Calculated properties

compound	space group	functional	result
oxammite ((NH₄)₂C₂O₄·H₂O)	-	r2SCAN+rVV10	energy above the convex hull 25 meV per atom; cohesive energy 4.16 eV atom⁻¹; mass per unit volume 1.59 g/cc
Sc-Cu-Ga compound Sc₂Cu₃Ga₅	Cmc2₁	r2SCAN	ρλ along the worst axis 50.1 ×10⁻¹⁶ Ω m²
cesium lead zinc sulfide Cs₂PbZn₂S₄	C2/m	r2SCAN+rVV10	formation energy -1.08 eV atom⁻¹
trirutile nickel tantalate	-	r2SCAN+U shifted to the HSE06 gap	n_o(589 nm) 2.22; refractive index n in the crystallographic c direction at λ = 589 nm 2.31